First-principles data

At the PET-OMat-S (machine-learned potential) level, SrLi₂Pt in Cmcm, no. 63 shows a polycrystalline shear modulus in the Voigt-Reuss-Hill approximation of 20.13 GPa, a polycrystalline Young's modulus (Hill) of 49.63 GPa, a polycrystalline Poisson's ratio ν (Hill average) of 0.233, a polycrystalline longitudinal sound velocity of 3.283 km s⁻¹, a shear sound speed (polycrystalline) of 1.937 km s⁻¹ and a Debye characteristic temperature from elastic data of 224.8 K.
According to LDA+U, RbLi₂CrO₄ in I4̄2m, no. 121 (spins antiparallel between neighbouring (110) planes) has a maximum site-projected spin moment of 1.015 μB.
According to WC, TlAgMnSnI6 in R3 has a maximum site-projected spin moment of 4.340 μB.
According to DFT (r2SCAN), SrGaTaO₅ in C2/c, no. 15 has an a-axis length of 6.925 Å, a b lattice parameter of 9.262 Å, a length of lattice vector c of 7.496 Å, a crystal density of 6.324 g/cm^3, an average nearest-neighbour interatomic distance of 1.956 Å and a conventional unit cell angle β of 114.0 degrees.
According to DFT-PBEsol, TaSbO₅ in Pmc2₁, no. 26 has an atomic volume of 13.8 Å³/atom.
At the PET-OMat-S (machine-learned potential) level, Zn₃Pt₂Ga₄ in C2/m, no. 12 shows an incompressibility of 89 GPa.
According to vdW-DF3-opt2, Zn₃Al₂O₆ in R3m, no. 160 has a theoretical lowest direct bandgap of 1.694 eV.
At the TM level, CoNi₇Si₂Ge₂ in Pm, no. 6 (P = 10 GPa) shows a density of states within about 0.4 eV of the Fermi energy of 0.448 states/eV per atom.
According to rev-vdW-DF2, CaGeCl₄ in C2/m, no. 12 has an atomic volume of 26.5 Å³/atom.
At the DFT (r2SCAN) level, In2Cu2BiSb in P-4m2 (at 4 GPa) shows a change in cell volume of -5.029 %.
At the DFT-PBEsol level, V₅CrFe₄ in P4/mmm, no. 123 shows an atomic volume of 11.5 Å³/atom.
At the hybrid DFT (HSE06) level, CoPdNi₄ in C2/m, no. 12 (-3% [100] uniaxial strain) shows a theoretical energy band gap of 0.00 eV.